Computed values

Within PBEsol ΔSCF on r²SCAN geometries, a Ti atom (bonded to 5 N at 2.05 to 2.16 Å; 2.1 Å from the defect's centre; in the electrode's outer plane) at an O vacancy (2.0 Å into the monoclinic ZrO2(010) from the electrode's outer plane) in a stack of monoclinic ZrO2(010) between TiN(001) electrodes (remark: atoms' shifts narrowly missed their lab check; one small model of the interface; the stack has a lower, rebuilt form; the stack's own moments are left out) is found to have a Ti 2p BE shift vs. the same atom without the defect of -0.36 eV, an initial-state term of ΔE_B(Ti 2p) relative to the same atom in the defect-free model of -0.43 eV and a screening part of the defect-induced Ti 2p core-level shift (same atom, with vs. without the defect) of 0.07 eV. A Ti atom (bonded to 5 N at 2.02 to 2.17 Å and 1 O at 2.15 Å; bonded to the added O; 4.4 Å into the electrode from the electrode's other outer plane) at O on N's site (4.4 Å into the electrode from the electrode's outer plane) in a stack of m-HfO2(010) with TiN(001) top and bottom electrodes and 7.5 additional O atoms per nm² was studied in PBEsol ΔSCF on r²SCAN geometries (remark: atoms' shifts narrowly missed their lab check; one small model of the interface), where its Ti 2p BE shift vs. the same atom without the defect equals 0.06 eV, its initial-state term of ΔE_B(Ti 2p) relative to the same atom in the defect-free model equals 0.12 eV and its screening part of the defect-induced Ti 2p core-level shift (same atom, with vs. without the defect) equals -0.06 eV. Within PBEsol ΔSCF on r²SCAN geometries, a Ti–N defect pair (Ti_{Hf}–N_{O}) in HfZrO4 (space group Pc, No. 7) (polar orthorhombic phase, Hf and Zr in alternate (001) planes, charge +3, on the O site with 2 Hf at 2.04 to 2.13 Å and 1 Zr at 2.17 Å, atom: Ti with 6 O at 1.91 to 2.23 Å and 1 N at 1.98 Å, part of the defect) (remark: such values missed their lab check, which had only other elements) is found to have a ΔE_B(Ti 2p) relative to Ti_Hf (q = 0) of -0.10 eV. Within HSE06 ΔSCF on r²SCAN geometries, Ti-site Ir (Ir_{Ti}) in rutile (TiO2) (charge -1, atom: Ti with 6 O at 1.90 to 2.00 Å, 2.9 Å from the defect) (remark: such values missed their lab check, which had only other elements) is found to have a ΔBE(Ti 2p) vs. defect-free bulk of -0.49 eV. Within HSE06 ΔSCF on r²SCAN geometries, Re on Ti's site in tetragonal SrTiO3 (space group I4/mcm) (charge +3, atom: Ti with 6 O at 1.92 to 2.00 Å, 5.5 Å from the defect) (remark: such values missed their lab check, which had only other elements) is found to have a ΔBE(Ti 2p) vs. defect-free bulk of 0.10 eV.